Calculated properties

Q: What does ωB97M-V/SMD//B3LYP-D4 give for the aqueous cleavage of the Si-O bond of Si(OSiH3)F2-OSiH3 (a cluster model of SiO2) by HF (4 further explicit waters, etchant at 1 mol/L, associative path) (remark: this method missed its lab check; in ωB97M-V/SMD it lies below a neighboring minimum, so is no barrier from that side)?
A: The Gibbs free energy of TS3 (H transfer) relative to the separated reactants at 25 °C is 32.6 kJ/mol.

Task: estimate the LC-ωPBE-D3(BJ)/SMD//B3LYP-D4 result for the aqueous cleavage of the Si-Si bond of SiH(OSiH3)2-SiH3 (a cluster model of silicon's native oxide) by water (3 further explicit waters, in pure water, associative path) (remark: this method missed its lab check; in ωB97M-V/SMD it lies below a neighboring minimum, so is no barrier from that side).
Answer: G(TS3, 2 H transfers) − ΣG(isolated reactants) at 25 °C 72.1 kJ/mol

Q: What does r2SCAN-D4/SMD//B3LYP-D4 give for Al–N bond cleavage in Al(OH)2(H2O)-NHAl(OH)2(H2O) (AlN cluster model) by two HF molecules in aqueous solution (3 further explicit waters, etchant at 1 mol/L, its parts already together, a path on which the metal first binds the new group) (remark: this method missed its lab check; no saddle was found, so a constrained structure stands in for it; includes the metal's uptake of water; the metal may hold too few waters; forms with a further bridge, which can be much lower, were left out)?
A: The free energy of the third transition state (Al-N bond breaking) with respect to the isolated reactants at 25 °C is -47.8 kJ/mol.

Task: estimate the ωB97M-V/SMD//B3LYP-D4 result for aqueous Si-Si bond breaking by H2O with the aid of 1,2-diaminoethane for silicon modeled as a Si(OH)3-SiH3 cluster (3 further explicit waters, etchant at 1 mol/L, associative path) (remark: this method missed its lab check; a structure keeps a stray imaginary mode).
Answer: Gibbs free energy of TS3 (H transfer) relative to the separated reactants at 25 °C 8.9 kJ/mol

Q: What does r2SCAN-D4/SMD//B3LYP-D4 give for the aqueous cleavage of the Si-F bond of Si(OSiH3)3-F (a cluster model of fluorinated SiO2) by water (3 further explicit waters, in pure water, associative path) (remark: this method missed its lab check; in ωB97M-V/SMD it lies below a neighboring minimum, so is no barrier from that side)?
A: The Gibbs free energy of TS3 (H transfer) relative to the separated reactants at 25 °C is 45.1 kJ/mol.

Q: What does PBE0-D3(BJ)/SMD//B3LYP-D4 give for the Ga–As bond-breaking reaction of the GaAs model cluster Ga(OH)2(H2O)-AsH2 with AcOH in water (3 further explicit waters, etchant at 1 mol/L, a path on which the metal first binds the new group) (remark: this method missed its lab check; in ωB97M-V/SMD it lies below a neighboring minimum, so is no barrier from that side; includes the metal's uptake of water; the metal may hold too few waters)?
A: The free energy of the third transition state (Ga-As bond breaking) with respect to the isolated reactants at 25 °C is 10.6 kJ/mol.

Q: What does r2SCAN-D4/SMD//B3LYP-D4 give for the aqueous cleavage of the Ga-O bond of [Ga(OH)3-OSi(OH)3]⁻ (a cluster model of a silicate of Ga) by HF (3 further explicit waters, etchant at 1 mol/L, a path on which the metal first binds the new group) (remark: this method missed its lab check; in ωB97M-V/SMD it lies below a neighboring minimum, so is no barrier from that side; includes the metal's uptake of water; the metal may hold too few waters; forms with a further bridge, which can be much lower, were left out)?
A: The free energy of the third transition state (Ga-O bond breaking) with respect to the isolated reactants at 25 °C is -2.0 kJ/mol.

Task: estimate the PBE0-D3(BJ)/SMD//B3LYP-D4 result for the aqueous cleavage of the Si-N bond of SiF3-N(SiH3)2 (a cluster model of silicon nitride) by water (helped by F⁻) (3 further explicit waters, etchant at 1 mol/L, associative path) (remark: this method missed its lab check; in ωB97M-V/SMD it lies below a neighboring minimum, so is no barrier from that side).
Answer: G(TS3, 2 H transfers) − ΣG(isolated reactants) at 25 °C 20.9 kJ/mol, free energy ΔG at 25 °C of transition state 5 (transfer of hydrogen) relative to the free reactants 9.0 kJ/mol and free-energy change at 25 °C on going from the separated reactants to the sixth transition state (cleavage of the Si-N bond) 7.0 kJ/mol

Q: What does LC-ωPBE-D3(BJ)/SMD//B3LYP-D4 give for the attack of H3PO4(aq) that breaks the Si–N bond of Si(OH)F2-NHSiH3 (a cluster representing silicon nitride) (3 further explicit waters, etchant at 1 mol/L, associative path) (remark: this method missed its lab check; no saddle was found, so a constrained structure stands in for it)?
A: The free energy of the third transition state (Si-N bond breaking) with respect to the isolated reactants at 25 °C is 18.7 kJ/mol.

Task: estimate the ωB97M-V/C-PCM//B3LYP-D4 result for the reaction of the silicon oxynitride model cluster SiF3-OSi(NH2)3 with HF and H3O⁺ in water to break the Si–O bond (3 further explicit waters, etchant at 1 mol/L, its parts already together, associative path) (remark: this method missed its lab check; in ωB97M-V/SMD it lies below a neighboring minimum, so is no barrier from that side).
Answer: Gibbs free energy of TS3 (H transfer) relative to the separated reactants at 25 °C -45.7 kJ/mol

Task: estimate the ωB97M-V/C-PCM//B3LYP-D4 result for the aqueous cleavage of the B-N bond of B(OH)2-NHB(NH2)2 (a cluster model of boron nitride) by acid hydrolysis with H3O⁺ (3 further explicit waters, etchant at 1 mol/L, associative path) (remark: this method missed its lab check; in ωB97M-V/SMD it lies below a neighboring minimum, so is no barrier from that side).
Answer: free energy of the third transition state (B-N bond breaking) with respect to the isolated reactants at 25 °C 14.5 kJ/mol

Task: estimate the r2SCAN-D4/SMD//B3LYP-D4 result for the aqueous cleavage of the Si-Ge bond of Si(GeH3)F2-GeH3 (a cluster model of SiGe) by HF (3 further explicit waters, etchant at 1 mol/L, associative path) (remark: this method missed its lab check; in ωB97M-V/SMD it lies below a neighboring minimum, so is no barrier from that side).
Answer: G(TS3, 2 H transfers) − ΣG(isolated reactants) at 25 °C 44.9 kJ/mol

Q: What does ωB97M-V/SMD//B3LYP-D4 give for the wet-etch step in which aqueous OH⁻ breaks the Ge-Si bond of the SiGe cluster model GeHF2-SiH3 (3 further explicit waters, etchant at 1 mol/L, associative path) (remark: this method missed its lab check; in ωB97M-V/SMD it lies below a neighboring minimum, so is no barrier from that side)?
A: The Gibbs free energy of TS3 (H transfer) relative to the separated reactants at 25 °C is 77.1 kJ/mol.

Task: estimate the DLPNO-CCSD(T)/CBS//B3LYP-D4 plus ωB97M-V/SMD solvation result for the cleavage of the Ge–H bond in the SiGe cluster model Ge(SiH3)(OH)2-H by aqueous F⁻ (3 further explicit waters, etchant at 1 mol/L, associative path) (remark: this method missed its lab check; in ωB97M-V/SMD it lies below a neighboring minimum, so is no barrier from that side).
Answer: Gibbs free energy of TS3 (H transfer) relative to the separated reactants at 25 °C 142.4 kJ/mol

Q: What does ωB97M-V/C-PCM//B3LYP-D4 give for the aqueous cleavage of the Si-O bond of Si(OH)2F-OSiH3 (a cluster model of SiO2) by HF with H3PO4 (3 further explicit waters, etchant at 1 mol/L, its parts already together, associative path) (remark: this method missed its lab check; in ωB97M-V/SMD it lies below a neighboring minimum, so is no barrier from that side)?
A: The free energy of the third transition state (Si-O bond breaking) with respect to the isolated reactants at 25 °C is 31.1 kJ/mol.

Task: estimate the PBE0-D3(BJ)/SMD//B3LYP-D4 result for the attack of H3PO4(aq) that breaks the Si–N bond of Si(NH2)3-NH2 (a cluster representing silicon nitride) (3 further explicit waters, etchant at 1 mol/L, associative path) (remark: this method missed its lab check).
Answer: ΔG(isolated reactants → TS3) at 25 °C with the Si-O bond forming in TS3 -46.6 kJ/mol, free energy of the adduct INT4 relative to the isolated reactants at 25 °C -83.4 kJ/mol, ΔG_TS4 relative to the sum of the isolated reactants (Si-N scission, T = 25 °C) -49.1 kJ/mol and G(product complex) − G(separated reactants) at 25 °C -92.5 kJ/mol

Task: estimate the r2SCAN-D4/SMD//B3LYP-D4 result for the Br2-induced oxidation in water of the Ge–S linkage in a GeH2(OH)–SGeH3 cluster representing GeS2 (3 further explicit waters, etchant at 1 mol/L, multistep oxidation) (remark: this method missed its lab check; in ωB97M-V/SMD it lies below a neighboring minimum, so is no barrier from that side).
Answer: Gibbs free energy of TS3 (H transfer) relative to the separated reactants at 25 °C -41.4 kJ/mol

Q: What does LC-ωPBE-D3(BJ)/SMD//B3LYP-D4 give for neutral aqueous hydrolysis of the Si-O bond in the HSQ model cluster SiH2(OSiH3)-OSiH3 (3 further explicit waters, in pure water, associative path) (remark: this method missed its lab check; in ωB97M-V/SMD it lies below a neighboring minimum, so is no barrier from that side)?
A: The TS3 free energy vs. free reactants (H transfer with Si-O bond rupture, 25 °C) is 67.2 kJ/mol.

Task: estimate the PBE0-D3(BJ)/SMD//B3LYP-D4 result for the wet-etch step in which aqueous OH⁻ breaks the Si-N bond of the SiCN cluster model Si(NH2)3-NHSi(CH3)3 (3 further explicit waters, etchant at 1 mol/L, associative path) (remark: this method missed its lab check; in ωB97M-V/SMD it lies below a neighboring minimum, so is no barrier from that side).
Answer: free energy of the third transition state (Si-N bond breaking) with respect to the isolated reactants at 25 °C 52.1 kJ/mol

Q: What does PBE0-D3(BJ)/SMD//B3LYP-D4 give for aqueous Si–O hydrolysis (cluster: Si(OH)2F-OSiH3, model for: SiO2, reagent: H2O, assisting species: H2SO4) (3 further explicit waters, etchant at 1 mol/L, its parts already together, associative path) (remark: this method missed its lab check; in ωB97M-V/SMD it lies below a neighboring minimum, so is no barrier from that side)?
A: The Gibbs free energy of TS3 (H transfer) relative to the separated reactants at 25 °C is 54.2 kJ/mol.

Q: What does r2SCAN-D4/SMD//B3LYP-D4 give for the cleavage of the Ge–Ge bond in GeH2(OH)-GeH3 (Ge cluster model) by F⁻ in aqueous solution (3 further explicit waters, etchant at 1 mol/L, associative path) (remark: this method missed its lab check; no saddle was found, so a constrained structure stands in for it; in ωB97M-V/SMD it lies below a neighboring minimum, so is no barrier from that side)?
A: The ΔG(isolated reactants → TS3) at 25 °C with the Ge-O bond forming in TS3 is 106.8 kJ/mol.

Q: What does PBE0-D3(BJ)/SMD//B3LYP-D4 give for the aqueous cleavage of the Si-As bond of Si(OH)3-AsH2 (a cluster model of arsenic-doped silicon) by HF (3 further explicit waters, etchant at 1 mol/L, associative path) (remark: this method missed its lab check; in ωB97M-V/SMD it lies below a neighboring minimum, so is no barrier from that side)?
A: The G(TS3, 2 H transfers) − ΣG(isolated reactants) at 25 °C is 25.6 kJ/mol.

Task: estimate the PBE0-D3(BJ)/SMD//B3LYP-D4 result for the aqueous cleavage of the Si-O bond of Si(OSi(OH)3)(OH)2-OSi(OH)3 (a cluster model of SiO2) by water (3 further explicit waters, in pure water, associative path) (remark: this method missed its lab check; in ωB97M-V/SMD it lies below a neighboring minimum, so is no barrier from that side; a structure keeps a stray imaginary mode).
Answer: free energy of the third transition state (Si-O bond breaking) with respect to the isolated reactants at 25 °C 70.1 kJ/mol

Task: estimate the PBE0-D3(BJ)/SMD//B3LYP-D4 result for the aqueous cleavage of the Si-H bond of Si(AsH2)(SiH3)(OH)-H (a cluster model of silicon with arsenic) by OH⁻ (3 further explicit waters, etchant at 1 mol/L, associative path) (remark: this method missed its lab check; in ωB97M-V/SMD it lies below a neighboring minimum, so is no barrier from that side).
Answer: Gibbs free energy of TS3 (H transfer) relative to the separated reactants at 25 °C 16.6 kJ/mol